1. single interstitial Zn atom in a-SiBCN:H with 8% H, average of the lowest-energy sites of the cells: r2SCAN+rVV10 on r2SCAN geometries (remark: not checked against measurements; the glass is a bond-switching model; the guest binds to a flaw of the glass in some cells; charge or spin leaves the guest in some cells; a charge between them is left out, as it didn't stay on the guest) transition level above valence band (+2/0) 0.18 eV
2. beta-gallium oxide in C2/m, monoclinic, Ni(Ga), octahedral Ga site, +1 charge state, free-carrier scattering neglected, defect concentration 1×10²⁰ cm⁻³: PBEsol (partly with r2SCAN force constants) + T-matrix and Boltzmann transport (remark: the same calculation in r2SCAN missed its lab check on dopants that give free carriers; the change in the bonds probably reaches beyond the atoms calculated; the longest shear waves are probably too slow) mean phonon-defect scattering rate from the mass change alone (1 THz) 0.0023 ns⁻¹
3. Al₂O₃(0001) (α phase, clean surface), Si atom (in Cl2Si; bonded to 2 Cl, and to 3 O of the surface) of the adsorbed product of the step SiCl3* → SiCl2* + Cl* (earlier: Si2Cl6 dissociates at its bond to SiCl3; SiCl3 = trichlorosilyl), at a coverage of 0.73/nm²: r2SCAN on r2SCAN+rVV10 geometries (remark: the product may have lower forms; less sure, as electrons probably drifted into a level that the hole pulls down) Bader charge of Si (with the core hole, counting its charge) 2.75 e, adsorbate's gain of Bader electrons with the core hole (which overstates the charge transfer) 0.53
4. diamond-cubic Ge in Fd-3m, Bi on Ge's site next to C on Ge's site, at the measured lattice, charge +1, C3v symmetry, local vibrational mode: the highest of 2, 2-fold degenerate: r2SCAN share of the mode's kinetic energy (on the defect's C) 0.94, share of the mode's kinetic energy (on a Ge 2.09 Å from the defect's C, the highest in share of 3 such) 0.02, share of the mode's kinetic energy (on a Ge 2.09 Å from the defect's C, the 2nd highest in share of 3 such) 0.02, share of the mode's kinetic energy (on a Ge 2.09 Å from the defect's C, the 3rd highest in share of 3 such) 0.02
5. amorphous indium gallium zinc oxide with an atomic ratio of In:Ga:Zn = 3:2:1, Zn atom (bonded to 4 O; 3.09 Å from the defect) at an O vacancy (charge +2; the missing O was bonded to 1 In, 2 Ga and 1 Zn; nearest metals In at 2.3 Å, Ga at 2.3 Å, Ga at 2.4 Å, Zn at 2.9 Å and Ga at 3.0 Å): r2SCAN (remark: such values missed their lab check; a learned potential made the glass) quadrupole coupling C_Q of ⁶⁷Zn 35.5 MHz, field-gradient asymmetry η 0.57
6. amorphous indium gallium zinc oxide with an atomic ratio of In:Ga:Zn = 3:1:2, In atom (with a share of the trapped electrons; neighbours O at 2.08, 2.14, 2.19, 2.29 and 2.43 Å; nearest metal Ga at 2.85 Å; 2.31 Å from the defect) at an O vacancy (charge 0; the missing O was bonded to 3 In and 1 Ga; nearest metals In at 1.5 Å, Ga at 1.8 Å, In at 2.3 Å, In at 2.4 Å and Zn at 3.0 Å): r2SCAN (remark: a learned potential made the glass; it may ionize in a larger cell) gain of s electrons in the atom's sphere (relative to the same atom without the defect) 0.05
7. α-cristobalite SiO₂(101) slab with 4.9 single Si–OH groups per square nanometer of surface, reaction O-GeH3* + H2O → O-GeH2(OH)* + H2 (co-reactant's ligand exchange; following O-H* + Ge2H6 → O-GeH3* + GeH4; the grafted Ge is bonded to one O of the surface; GeH3 = germyl), computational cell spanning 1.63 nm^2: r2SCAN+rVV10 highest occupied level of the slab (before the step, relative to vacuum) -7.93 eV, lowest unoccupied level of the slab (before the step, relative to vacuum) -1.46 eV, change in the cell's outward dipole (at the transition state, from the surface before the step) -0.06 e Å
8. Ti3SiC2 in P63/mmc, neutral C vacancy, removed C referred to the pure element: r2SCAN+rVV10 on rescaled r2SCAN geometries (remark: not checked against measurements) formation energy 2.74 eV
9. orthorhombic antimony selenide, Ptᵢ, μi = μi(pure element) for every species: rev-vdW-DF2 with HSE06 band edges (remark: a lower state may be missing; not checked against measurements) formation energy with Fermi level in mid gap 0.79 eV, most stable charge with Fermi level in mid gap 0.00 e
10. decomposition of surface-bound SiH₂OH to surface-bound SiHOH and hydrogen adatom on Ru(101̄1): harmonic transition-state theory on r2SCAN+rVV10//rev-vdW-DF2 (remark: the same calculation in rev-vdW-DF2 missed its lab check on barriers) log10 of the forward rate constant in s⁻¹ (200 °C) 12.8, log10 of the forward rate constant in s⁻¹ (300 °C) 12.8, log10 of the forward rate constant in s⁻¹ (400 °C) 12.8, log10 of the backward rate constant in s⁻¹ (300 °C, per site at unit coverages) 9.6
11. TaTiN₂ in I4₁/amd, tetragonal, bound H–vacancy pair, with the vacancy on the N site,: r2SCAN (remark: not checked against measurements; the real crystal is probably full of vacancies, unlike this ideal one) log10 of the vacancies per host atom needed to trap half of the H (100 °C) -32.6, log10 of the vacancies per host atom needed to trap half of the H (400 °C) -18.2, log10 of the vacancies per host atom needed to trap half of the H (800 °C) -11.6
12. 4H-SiC in P63mc, Be on Si's site next to Sc on Si's site, in its lowest form at each charge: r2SCAN (remark: not checked against measurements) relaxation volume (charge 0) 6.8 Å³, slope of the formation energy with tensile biaxial strain in the (001) plane (charge 0) -149 meV/%, slope of the formation energy with tensile strain under uniaxial stress along [100] (charge 0, minimum over orientations) -133 meV/%, slope of the formation energy with tensile strain under uniaxial stress along [100] (charge 0, maximum over orientations) 80 meV/%